DFT results

A C atom (in a molecule with no bond to the surface; bonded to 2 H and 2 C; one of 2 alike) of intact adsorbed Ru(EtCp)2 on β-Si3N4(0001) with 6.0 NH2 and 6.0 NH per nm² (coverage 0.67 per nm²) was studied in PBEsol ΔSCF on r2SCAN+rVV10 geometries (remark: not checked against measurements), where its core-level C 1s binding-energy shift (relative to C bonded to 2 H and 2 C in gaseous Ru(EtCp)2) equals -1.07 eV.